r2SCAN run on antiperovskite Sr3NSb (space group #221) finished: lattice parameter a = 5.195 angstrom, D_calc = 4.722 g/cm3, average nearest-neighbor distance = 2.812 angstrom, Sb–neighbour distance averaged over the 12 closest atoms = 3.673 angstrom; vs observed: a = 5.173 Å (cubic antiperovskite)
r²SCAN+D3(BJ) run on TiHfSe2Te2 (space group #156), Bi_{Te} (site 2 of 4), 1/12 substitution finished: lattice parameter a = 3.746 angstrom, cell length c = 25.85 angstrom, mean dopant–neighbour distance over the 3 closest atoms = 2.940 angstrom, change in cell volume per atom = -0.060 %
r2SCAN run on Ca2TeO5 (space group C2/c) finished: lattice parameter a = 11.07 angstrom, b-axis length = 5.436 angstrom, cell length c = 7.503 angstrom
r2SCAN run on ordered ZnS0.5Se0.5 (space group #26) finished: lattice parameter a = 3.902 angstrom, b-axis length = 6.769 angstrom, cell length c = 12.79 angstrom